Crystal & Space group & Case & Method & Remark & Result \\
\hline
Nb$_2$C & P$\bar{3}$m1, #164 & mobile electrons & HSE06 with spin–orbit coupling & - & Seebeck coefficient at 600 K and a carrier concentration of 1e+18 cm⁻³ -47 uV/K; Seebeck coefficient at 600 K and a carrier concentration of 1e+19 cm⁻³ -47 uV/K; Seebeck coefficient at 600 K and a carrier concentration of 1e+20 cm⁻³ -47 uV/K; Seebeck coefficient at 600 K and a carrier concentration of 1e+21 cm⁻³ -42 uV/K \\
Tm$_2$NiAs$_2$ & P6$_3$/mmc, #194 & mobile electrons & r²SCAN with spin–orbit coupling & The undoped crystal's own electrons and holes change the coefficient by 10 μV/K or more up to 10²¹ per cm³ at 300 K, up to 10²¹ at 600 K and up to 10²¹ at 900 K, and the second set's often at heavier doping and lower temperature too. Those values hang on the overlap, and on giving electrons and holes the same relaxation time. r2SCAN can close a real gap. In the DFT code and without spin-orbit coupling, HSE06 gives these bands no gap & Seebeck coefficient at 600 K and a carrier concentration of 1e+18 cm⁻³ -19 uV/K; Seebeck coefficient at 600 K and a carrier concentration of 1e+19 cm⁻³ -19 uV/K; Seebeck coefficient at 600 K and a carrier concentration of 1e+20 cm⁻³ -21 uV/K; Seebeck coefficient at 600 K and a carrier concentration of 1e+21 cm⁻³ -29 uV/K \\
SbP3O9 & Cc & electrons & HSE06 with spin–orbit coupling & - & Seebeck coefficient at 600 K and a carrier concentration of 1e+18 cm⁻³ -683 uV/K; Seebeck coefficient at 600 K and a carrier concentration of 1e+19 cm⁻³ -485 uV/K; Seebeck coefficient at 600 K and a carrier concentration of 1e+20 cm⁻³ -290 uV/K; Seebeck coefficient at 600 K and a carrier concentration of 1e+21 cm⁻³ -106 uV/K \\
Sc4GeTe4 & C2/m & electrons & r²SCAN with spin–orbit coupling & The undoped crystal's own electrons and holes change the coefficient by 10 μV/K or more up to 10²¹ per cm³ at 300 K, up to 10²¹ at 600 K and up to 10²¹ at 900 K, and the second set's often at heavier doping and lower temperature too. Those values hang on the overlap, and on giving electrons and holes the same relaxation time. r2SCAN can close a real gap. HSE06 gives these bands no gap & Seebeck coefficient at 600 K and a carrier concentration of 1e+18 cm⁻³ -31 uV/K; Seebeck coefficient at 600 K and a carrier concentration of 1e+19 cm⁻³ -32 uV/K; Seebeck coefficient at 600 K and a carrier concentration of 1e+20 cm⁻³ -35 uV/K; Seebeck coefficient at 600 K and a carrier concentration of 1e+21 cm⁻³ -37 uV/K \\
InSiTe3 & P-31m & holes & HSE06 with spin–orbit coupling & - & Seebeck coefficient at 600 K and a carrier concentration of 1e+18 cm⁻³ 551 uV/K; Seebeck coefficient at 600 K and a carrier concentration of 1e+19 cm⁻³ 361 uV/K; Seebeck coefficient at 600 K and a carrier concentration of 1e+20 cm⁻³ 210 uV/K; Seebeck coefficient at 600 K and a carrier concentration of 1e+21 cm⁻³ 106 uV/K \\
CaYAgSe$_3$ & P2$_1$/m, #11 & mobile electrons & HSE06 with spin–orbit coupling & - & Seebeck coefficient at 600 K and a carrier concentration of 1e+18 cm⁻³ -504 uV/K; Seebeck coefficient at 600 K and a carrier concentration of 1e+19 cm⁻³ -308 uV/K; Seebeck coefficient at 600 K and a carrier concentration of 1e+20 cm⁻³ -132 uV/K \\
Bi$_2$Sn$_5$S$_8$ & P$\bar{3}$m1, #164 & holes & r²SCAN with spin–orbit coupling & The undoped crystal's own electrons and holes change the coefficient by 10 μV/K or more up to 10²⁰ per cm³ at 300 K, up to 10²⁰ at 600 K and up to 10²⁰ at 900 K, and the second set's often at heavier doping and lower temperature too. Those values hang on the overlap, and on giving electrons and holes the same relaxation time. r2SCAN can close a real gap. HSE06 gives these bands no gap & Seebeck coefficient at 600 K and a carrier concentration of 1e+18 cm⁻³ 37 uV/K; Seebeck coefficient at 600 K and a carrier concentration of 1e+19 cm⁻³ 38 uV/K; Seebeck coefficient at 600 K and a carrier concentration of 1e+20 cm⁻³ 47 uV/K; Seebeck coefficient at 600 K and a carrier concentration of 1e+21 cm⁻³ 40 uV/K \\
BaCa2Sb2 & P-3m1 & electrons & HSE06 with spin–orbit coupling & - & Seebeck coefficient at 600 K and a carrier concentration of 1e+18 cm⁻³ -613 uV/K; Seebeck coefficient at 600 K and a carrier concentration of 1e+19 cm⁻³ -415 uV/K; Seebeck coefficient at 600 K and a carrier concentration of 1e+20 cm⁻³ -223 uV/K; Seebeck coefficient at 600 K and a carrier concentration of 1e+21 cm⁻³ -71 uV/K \\